Simulation summary

Compound	Space group	Method	Result
Fe3CoNi6	P2_1/m, no. 11	r2SCAN	Fe 3d electron count per atom (filled states) 6.7; barycentre of the filled part of the Fe 3d band referenced to the Fermi energy -3.30 eV; Co 3d electron count per atom (filled states) 7.7; barycentre of the filled part of the Co 3d band referenced to the Fermi energy -2.86 eV; Ni 3d electron count per atom (filled states) 8.8; barycentre of the filled part of the Ni 3d band referenced to the Fermi energy -2.46 eV
CsCl-type CoBe	-	r2SCAN	Co 3d electron count per atom (filled states) 7.9; barycentre of the filled part of the Co 3d band referenced to the Fermi energy -1.74 eV
PdAg2Au	I4/mmm, no. 139	r2SCAN	Pd 4d electron count per atom (filled states) 9.5; barycentre of the filled part of the Pd 4d band referenced to the Fermi energy -2.07 eV; Ag 4d electron count per atom (filled states) 9.9; barycentre of the filled part of the Ag 4d band referenced to the Fermi energy -4.46 eV; Au 5d electron count per atom (filled states) 9.8; barycentre of the filled part of the Au 5d band referenced to the Fermi energy -4.15 eV
La3Fe2Si2N3	I4/mmm, no. 139	r2SCAN	La 5d electron count per atom (filled states) 1.6; barycentre of the filled part of the La 5d band referenced to the Fermi energy -2.84 eV; La 4f electron count per atom (filled states) 0.2; barycentre of the filled part of the La 4f band referenced to the Fermi energy -2.28 eV; Fe 3d electron count per atom (filled states) 6.8; barycentre of the filled part of the Fe 3d band referenced to the Fermi energy -2.51 eV
Ba4AlBi4	P42/nmc	r²SCAN+rVV10	Ba 5p electron count per atom (filled states) 6.0; barycentre of the filled part of the Ba 5p band referenced to the Fermi energy -13.41 eV; Al 3p electron count per atom (filled states) 2.1; Bi 6s electron count per atom (filled states) 1.8; barycentre of the filled part of the Bi 6s band referenced to the Fermi energy -9.84 eV; Bi 6p electron count per atom (filled states) 4.5
Sc4NiRh2Ga	R-3m	r2SCAN	Sc 3d electron count per atom (filled states) 1.8; barycentre of the filled part of the Sc 3d band referenced to the Fermi energy -2.30 eV; Ni 3d electron count per atom (filled states) 8.9; barycentre of the filled part of the Ni 3d band referenced to the Fermi energy -2.01 eV; Rh 4d electron count per atom (filled states) 8.4; barycentre of the filled part of the Rh 4d band referenced to the Fermi energy -2.80 eV
Zn5In	C2/m	r2SCAN	Zn 3d electron count per atom (filled states) 10; barycentre of the filled part of the Zn 3d band referenced to the Fermi energy -7.79 eV; In 5s electron count per atom (filled states) 1.3; barycentre of the filled part of the In 5s band referenced to the Fermi energy -6.03 eV; In 5p electron count per atom (filled states) 2.8; barycentre of the filled part of the In 5p band referenced to the Fermi energy -3.84 eV
FrCmTe4	P4/nbm, no. 125	r²SCAN+rVV10	Cm 6d orbital occupancy per atom 2.1; Cm 5f orbital occupancy per atom 7.1; ε_5f − E_VBM (Cm, occupied states) -3.78 eV; Te 5s electron count per atom (filled states) 1.8; occupied Te 5s band center relative to the valence band maximum -11.26 eV; Te 5p electron count per atom (filled states) 4.4
BaNi2Cu	R3m, no. 160	r2SCAN	Ba 5p electron count per atom (filled states) 6.0; barycentre of the filled part of the Ba 5p band referenced to the Fermi energy -13.90 eV; Ni 3d electron count per atom (filled states) 9.0; barycentre of the filled part of the Ni 3d band referenced to the Fermi energy -1.67 eV; Cu 3d electron count per atom (filled states) 9.8; barycentre of the filled part of the Cu 3d band referenced to the Fermi energy -3.18 eV
Sr2Mg12Ga7	P-3, no. 147	r2SCAN	Ga 4s electron count per atom (filled states) 1.7; barycentre of the filled part of the Ga 4s band referenced to the Fermi energy -6.18 eV; Ga 4p electron count per atom (filled states) 3.6; barycentre of the filled part of the Ga 4p band referenced to the Fermi energy -1.87 eV
Sm2MgGe2	P4/mbm, no. 127	r2SCAN	Sm 5d electron count per atom (filled states) 2.3; barycentre of the filled part of the Sm 5d band referenced to the Fermi energy -1.96 eV; Ge 4s electron count per atom (filled states) 1.4; barycentre of the filled part of the Ge 4s band referenced to the Fermi energy -8.54 eV; Ge 4p electron count per atom (filled states) 3.2; barycentre of the filled part of the Ge 4p band referenced to the Fermi energy -2.41 eV
Rh2VIn	I4/mmm	r2SCAN	In 5p electron count per atom (filled states) 2.3; barycentre of the filled part of the In 5p band referenced to the Fermi energy -3.62 eV